Computed values

r2SCAN+D3(BJ) run on Sc4Se3SCl4 (Fmm2) (remark: without LO-TO splitting) finished: top zone-centre optical mode = 330 1/cm
DFT-PBEsol run on SiCN2 (Pmn21), +3% biaxial strain in the (001) plane, other dimensions held (remark: without LO-TO splitting) finished: top zone-centre optical mode = 1097 1/cm
DFT-r2SCAN run on Bi4 Ca1 Mg5 (P-3m1) (remark: without LO-TO splitting) finished: top zone-centre optical mode = 240 1/cm
DFT-r2SCAN run on Cu2 In1 Ta1 (Fm-3m), +3% biaxial (110) strain at constant perpendicular cell length (remark: without LO-TO splitting) finished: top zone-centre optical mode = 169 1/cm